OFR2 predicts that trigonal In2 Ta1 Ti3 in P-3m1, #164 (remark: doubtful: it includes the strain energy of another functional's geometry) has a ΔEf of -0.17 eV per atom. GGA-PBEsol gives monoclinic Ca5 Mn1 P4 in Cm, #8 (remark: not the ground state) a highest spin magnetic moment among all atomic sites of 3.832 μB. HSE gives the (101) face of body-centered tetragonal Sn in I4/mmm, #139 (15.4 Å film) (remark: doubtful) a work function of 4.03 eV. As measured, Sn (I41/amd) has a work function of 4.3 eV (clean surface). HSE gives orthorhombic Cu2 S4 Ti1 Zn1 in Pmn2_1, #31 a length of lattice vector a of 7.569 Å, a unit-cell parameter b of 6.515 Å, a c-axis lattice parameter of 6.235 Å, a density of 3.981 g/cm3, a mean distance to the closest neighbouring atom of 2.292 Å and a mean bond length at the Ti site for 4-fold coordination of 2.275 Å. HSE gives a Sn-for-Ge substitution (SnGe) in argutite (GeO2) (1 in 16) a calculated largest eigenvalue gap in the neighborhood of the Fermi level of 3.639 eV and a calculated energy gap between occupied and unoccupied states of 3.639 eV. In the lab, undoped GeO2 (rutile, P42/mnm) shows an optical gap of 5.35 eV (direct-allowed transition). r²SCAN gives Au3Ag2In2 in C2/m (remark: doubtful: it includes the strain energy of another functional's geometry) a ΔEf of -0.11 eV per atom. HSE gives a Bi-for-Mo substitution (BiMo) in hexagonal Al5 Mo1 in P6_322, #182 (1 in 8) an electronic DOS in a window of about ±0.4 eV centered on the Fermi energy of 0.254 states/eV per atom. HSE gives a Cu-for-Mn substitution (CuMn) in orthorhombic Mg1 Mn1 Sn4 in Fmmm, #69 (1 in 4) (remark: doubtful: it includes the strain energy of another functional's geometry) a ΔE_sub of 0.12 eV. GGA-PBEsol predicts that the (101) face of tetragonal Ba3 Cu2 O6 in I4/mmm, #139 (7.7 Å film) has a mean distance to the closest neighbouring atom of 2.108 Å, an extent of the slab's atomic coordinates along the surface normal of 7.022 Å and a shortest interatomic distance of 1.826 Å. PET-OMat-S (machine-learned potential) predicts that tetragonal Ca1 Co1 Sb2 in P4/nmm, #129 has an elastic stiffness constant C44 of 5.26 GPa and a Poisson's ratio (Hill) of 0.349. HSE gives a neutral Sn monovacancy (VSn) (site 2 of 2) in monoclinic Cd1 Pb1 Se4 Sn2 in P2/m, #10 (32-atom cell, from the pure elements) (remark: doubtful: it includes the strain energy of another functional's geometry) a formation energy E_f of 0.85 eV. r²SCAN predicts that the (11-20) surface of Cu2FeAlO4 in P-3m1 (4.2 Å film) (remark: doubtful: the cell's symmetry or starting geometry may have kept it from a lower structure) has a surface energy per unit area of 1.30 J m⁻².